a collision-limit estimate on PBE0-D3(BJ) run on gas-phase reaction MgPhCl → MgCl + Ph (remark: not checked against measurements) finished: log10 of an upper bound on the high-pressure rate constant in s⁻¹ (200 °C) = -13.3, log10 of an upper bound on the high-pressure rate constant in s⁻¹ (300 °C) = -7.8, log10 of an upper bound on the high-pressure rate constant in s⁻¹ (400 °C) = -4.0
optB88-vdW//rev-vdW-DF2 run on tetragonal TiAl2 (space group I41/amd) finished: formation energy = -0.44 eV per atom